Q: What does RPBE-D3//r2SCAN+rVV10 give for amorphous SiO2 bearing 4.1 OH per nm², with adsorbed H2 (adsorbed as the whole molecule, 0.69 per square nanometre) (remark: the same calculation in r2SCAN+rVV10 missed its lab check; one small patch, and a learned potential made the glass; the surface is metastable, as it has a lower form)?
A: The adsorbate binding energy E_b (more negative = stronger binding) is -0.14 eV.

Q: What does r2SCAN+rVV10 give for ZrCp2Me2 adsorbed on bare Cu(111) (coverage 1.14 per nm², intact) (remark: this method missed its lab check)?
A: The adsorbate binding energy E_b (more negative = stronger binding) is -0.95 eV.

Q: What does rev-vdW-DF2 give for dicobalt hexacarbonyl tert-butylacetylene adsorbed on W(110), with half a layer of O in threefold hollows (2×1) (coverage 0.59 per nm², intact) (remark: not checked against measurements; a bond of the surface opens)?
A: The adsorbate binding energy E_b (more negative = stronger binding) is -2.23 eV.

Q: What does RPBE-D3//r2SCAN+rVV10 give for EtOH adsorbed on hydroxylated monoclinic HfO2(-111), with 2.3 terminal OH and 2.3 bridging OH per nm² (adsorbed as the whole molecule, 0.76 per square nanometre) (remark: not checked against measurements)?
A: The adsorbate binding energy E_b (more negative = stronger binding) is -1.20 eV.

Task: estimate the optB88-vdW//rev-vdW-DF2 result for BH2F on the (211) surface of rhodium (remark: the same calculation in rev-vdW-DF2 missed its lab check; some starts fell apart, so it may be short-lived).
Answer: adsorption energy ΔE_ads (exothermic negative) -1.93 eV and ΔE_form with BH3, HF and H2 gases as the energy reference -3.38 eV

Task: estimate the optB88-vdW//rev-vdW-DF2 result for N2 adsorbed on the Mo(110) surface precovered with 5.3 × 10^14 CN/cm² (A = 1.12 nm²) (remark: the same calculation in rev-vdW-DF2 missed its lab check on clean surfaces).
Answer: adsorption energy ΔE_ads (exothermic negative) -0.59 eV and ΔΔE_ads vs. clean surface (positive = weaker binding) 0.91 eV

Q: What does RPBE give for atomic O adsorbed on bare CoSi2(111), ending in a Si-Co-Si trilayer (surface coverage 0.91 /nm²) (remark: not checked against measurements; a bond of the surface opens)?
A: The adsorbate binding energy E_b (more negative = stronger binding) is -5.23 eV and the E_ad referenced to 0.5 O2 is -2.33 eV.

Q: What does ωB97M-V//r2SCAN+rVV10 give for GaMe3 adsorbed on β-Si3N4(0001) with 6.0 OH and 6.0 NH per nm² (adsorbed as the whole molecule, 0.67 per square nanometre) (remark: not checked against measurements; the surface is metastable, as it has a lower form)?
A: The adsorbate binding energy E_b (more negative = stronger binding) is -0.80 eV.

Q: What does optB88-vdW//rev-vdW-DF2 give for surface-bound CH3NH2 on (210)-oriented TiSi (silicon termination, axial lengths b < c < a) (remark: the same calculation in rev-vdW-DF2 missed its lab check)?
A: The adsorption energy ΔE_ads (exothermic negative) is -1.41 eV and the ΔE_form with CH4, NH3 and H2 gases as the energy reference is -0.38 eV.

Task: estimate the RPA@PBEsol//r2SCAN+rVV10 result for HF/Si(100)-(2×1)-Cl (one Cl bonded to each dimer atom) (adsorbed as the whole molecule, 0.85 per square nanometre) (remark: not checked against measurements).
Answer: adsorbate binding energy E_b (more negative = stronger binding) -0.10 eV

Task: estimate the r2SCAN+rVV10 result for ClF3 on the bare (111) surface of bixbyite In2O3 (adsorbed as the whole molecule, 0.56 per square nanometre) (remark: not checked against measurements; partly dissociated, with a bond stretched by over 18%; at best metastable, as a reacted form is lower in r2SCAN+rVV10).
Answer: adsorbate binding energy E_b (more negative = stronger binding) -1.75 eV

Q: What does HSE06-D3//r2SCAN+rVV10 give for MoO2Cl2 on the bare (101) surface of anatase TiO2 (adsorbed as the whole molecule, 0.86 per square nanometre) (remark: not checked against measurements; partly dissociated, with a bond stretched by over 18%)?
A: The adsorbate binding energy E_b (more negative = stronger binding) is -1.86 eV.

Q: What does optB88-vdW//rev-vdW-DF2 give for MoBr4 adsorbed on Mo/N-terminated β-Mo2N(001) (remark: the same calculation in rev-vdW-DF2 missed its lab check)?
A: The adsorption energy ΔE_ads (exothermic negative) is -6.20 eV and the formation energy E_f with respect to solid molybdenum and gaseous HBr and H2 is -7.37 eV.

Q: What does rev-vdW-DF2 give for CF3COOH/C54-TiSi2(001), clean surface (adsorbed as the whole molecule, 0.64 per square nanometre) (remark: not checked against measurements; the thin slab distorts; the surface is metastable, as it has a lower form)?
A: The adsorbate binding energy E_b (more negative = stronger binding) is -2.44 eV.

Task: estimate the ωB97M-V//r2SCAN+rVV10 result for amorphous Al2O3 bearing 7.2 OH per nm², with adsorbed C2H6 (adsorbed as the whole molecule, 0.90 per square nanometre) (remark: not checked against measurements; one small patch, and a learned potential made the glass; the surface is metastable, as it has a lower form).
Answer: adsorbate binding energy E_b (more negative = stronger binding) -0.35 eV

Task: estimate the r2SCAN+rVV10 result for AsH3 adsorption complex on hydroxylated rutile SnO2(110) (4.7 terminal OH/nm², 4.7 bridging OH/nm²) (adsorbed as the whole molecule, 0.78 per square nanometre) (remark: not checked against measurements; depends on the slab's thickness).
Answer: adsorbate binding energy E_b (more negative = stronger binding) -0.26 eV